Computed values

gaseous Ni(CH3NC(CH3)NCH2)(Me-amd) (Me-amd: N,N'-dimethylacetamidinate) was studied in PBE0-D3(BJ)//ωB97X-D3(BJ) (remark: spin-contaminated), where its energy of the quartet relative to the doublet equals 23.5 kJ/mol.
Within PW6B95-D3(BJ)//ωB97X-D3(BJ), gaseous Ru(CH3O)2F3 (remark: a ground state's spin is unsure) is found to have an energy of the quartet relative to the doublet of 0.4 kJ/mol.